Calculated properties

Calculations on a substitutional zinc dopant in diamond cubic silicon in Fd-3m, #227 (chemical potentials referenced to the elemental phases) with r2SCAN with HSE06 band edges (remark: not checked against measurements) yield a ΔHf (EF = E_VBM + Eg/2) of 2.09 eV and a lowest-formation-energy charge state at midgap of -1 e.
Calculations on single Cd atom on free-standing ML h-BN with an N-rich 5-7 tilt grain boundary (N-N bonds, misorientation 21.8°) (adsorbed from above) with r2SCAN+rVV10 (remark: this method missed its lab check) yield a z coordinate relative to the sheet's mid-plane of 3.15 Å.
Calculations on GaAlAs2 (P-4m2) with Mg on 6.25% of the Al sites (6.8×10²⁰ cm⁻³) (ordered alloy, periodic array of neutral dopants, at the undoped r2SCAN lattice, no spin-orbit coupling) with LAK on r2SCAN geometries (remark: not checked against measurements) yield an Ec(Γ) − E_CBM in the undoped host of 0.143 eV, a change in Γ-valley energy upon doping, measured from the conduction band edge of -0.007 eV, an energy of the conduction valley at 0.94 of the way from Γ to M relative to the band edge in the undoped host of 0.248 eV and a change in the conduction valley energy at 0.94 of the Γ→M path relative to the band edge due to doping of 0.018 eV.
With HSE06 ΔSCF on r2SCAN geometries, we obtain for the chlorine-tantalum pair (Cl_S–Ta_W) in tungstenite (tungsten disulphide) in P6_3/mmc, #194 (2H polytype, at the measured lattice, charge 0, atom: Ta with 5 S at 2.42 to 2.43 Å and 1 Cl at 2.50 Å, part of the defect) (remark: such values missed their lab check, which had only other elements; the frozen core may make Ta's shifts 10 to 20% too large) a ΔEB(Ta 4f) relative to Ta_W (q = -1) of 0.75 eV.
Calculations on an N vacancy (in the electrode's outer plane; nearest its centre are Ti at 2.2 Å, Ti at 2.3 Å and Ti at 2.3 Å) in a stack of TiN(001)–amorphous SiO2–TiN(001) junction with O added at an areal density of 1.7 nm⁻² with PBEsol on r2SCAN geometries (remark: atoms' shifts narrowly missed their lab check; one small model of the interface) yield a defect-induced initial-state ΔEB(O 1s) for one atom at a distance of 3.0 Å from the defect center of 0.02 eV, a defect-induced initial-state ΔEB(O 1s) for one atom at a distance of 3.2 Å from the defect center of 0.01 eV and a change in Ti 2p binding energy on introducing the defect (initial-state model, 2-atom average at 3.6 Å from the defect centre) of 0.04 eV.
Calculations on a ferroelectric Pca2_1 HfO2(111) film sandwiched between Ru(0001) electrodes under short-circuit conditions (6 cation planes thick, hcp Ru strained to fit the film, abrupt single-domain model, polarization counted from cubic fluorite, with 1/2 O removed and 1/2 F added for each outermost cation at its top interface, polarized toward the top interface) with RPBE on r2SCAN+rVV10 geometries (remark: not checked against measurements) yield an out-of-plane electric field E_film (negative if opposed to the polarization P) of 0.8 MV/cm.
Calculations on the band of the Si-N stretch of NH2 bonded to Si (mixed with the motion of the slab's own bonds; 2 modes per cell) at the reacting site after the step N-H* + RuCp2 → N-Ru(C5H5)* + CpH on β-Si3N4(0001) with surface densities of 6.0 nm⁻² for NH2 and 6.0 nm⁻² for NH (cell covering 1.5 square nanometres) with r2SCAN+rVV10 (remark: such values missed their lab check in r2SCAN+rVV10; the product may have lower forms) yield a lowest harmonic normal-mode frequency within the band of 855 cm^-1 and a harmonic frequency ω of the band's highest-frequency mode of 865 cm^-1.
With PBEsol (partly with r2SCAN force constants) + T-matrix and Boltzmann transport, we obtain for interstitial N in alpha-Al2O3 in R-3c (charge +3, no free-carrier scattering, 1e20 defects/cm³, averaged over directions) (remark: the same calculation in r2SCAN missed its lab check on dopants that give free carriers; the defect's scattering is probably a little low) a phonon thermal conductivity at 300 K including only the defect's force-constant perturbation and not its mass of 26.7 W/m·K.
With GGA-PBEsol, we obtain for the band of the antisymmetric Al-Cl stretch of Cl bonded to Al (mixed with the Al-O stretch of OH bonded to Al and Si; one mode per cell) at the reacting site after the step O-SiMe3* + AlCl3 → O-AlCl2* + SiMe3Cl (earlier: SiMe3(NMe2) binds at O-H and loses NMe2 as HNMe2) on α-cristobalite SiO2(101) with 4.9 single silanols per nm² (1.6 nm² cell) (remark: the product may have lower forms) a ⟨d⟩ of the stretching bonds of 2.132 Å.
Calculations on the iron interstitial in tetragonal Ta4N5 in I4/m, #87 with r²SCAN (remark: not checked against measurements) yield a dissolution energy of Fe, referenced to bulk Fe of 1.89 eV.
With r²SCAN, we obtain for an O atom (bonded to 3 In and 1 Ga; 3.61 Å from the defect) at an O vacancy with one H 2.5 Å away (charge -1; as H on metal; the missing O was bonded to 4 In; the metals nearest to the vacant site are In at 1.9 Å, In at 2.0 Å, In at 2.5 Å, In at 2.7 Å and Ga at 3.6 Å) in amorphous InGaZnO4 with a low mass density of 5.53 g cm⁻³ (remark: not checked against measurements; a learned potential made the glass; metals trap two of the electrons, and in HSE06 such forms are almost never as stable as charge +1; includes a lasting rearrangement of the glass; without the cell's charged background, about 0.2 eV higher per unit of positive charge; with the core hole its sign may differ) an initial-state contribution to the O 1s binding energy shift from the average over O atoms in the defect-free film of 0.06 eV and an initial-state ΔBE(O 1s) vs. the same atom without the defect of -0.57 eV.
Calculations on ordered Os-for-Ru substitution (1 per 16 Ru sites) in ruthenium metal in P6_3/mmc, #194 (charge-neutral Ru15Os cell with P-6m2 symmetry, under [0001] uniaxial tensile stress, remaining stresses zero) with RPBE (remark: not checked against measurements; earlier instabilities weren't tested; the pure host has one before its peak) yield an ideal tensile strength σ_ideal at the first Cauchy stress maximum of 39.3 GPa and an engineering strain at the peak of the tensile stress–strain curve of 10.5 %.
Calculations on Hf0.5Zr0.5O2 with the monoclinic P21/c structure and dual cation substitution by Ca (3.12%) and Ta (6.25%) (0 GPa, Zr15Hf14Ta2CaO64 quasirandom supercell, single configuration) with DFT-LDA (remark: not checked against measurements) yield an E − E_Pca2_1 of -41.9 meV per formula unit.
Calculations on SiClF3(ads) → SiClF2(ads) + F(ads) on HfSi(210) (Si termination, b < c < a setting) with r2SCAN+rVV10//rev-vdW-DF2 (remark: not checked against measurements) yield a ΔE of reaction with adsorbates at infinite separation of -1.21 eV.
With LAK on r2SCAN geometries, we obtain for an H on metal at an O vacancy holding one H (charge +1) in amorphous phase of In-Ga-Zn-O with 2:1:2 cation stoichiometry (remark: such values missed their lab check, which had only other elements; a learned potential made the glass; some sites include a lasting rearrangement of the glass) a ²H NQCC magnitude abs(C_Q), averaged over the 3 sites where it is bonded to 2 Zn of 0.054 MHz.
With rev-vdW-DF2, we obtain for the reaction SiH3SiH* → SiH3* + SiH* on Mo/Si-terminated tetragonal MoSi2(110) (remark: this method missed its lab check) an activation energy from the adsorbed reactant of 0.60 eV.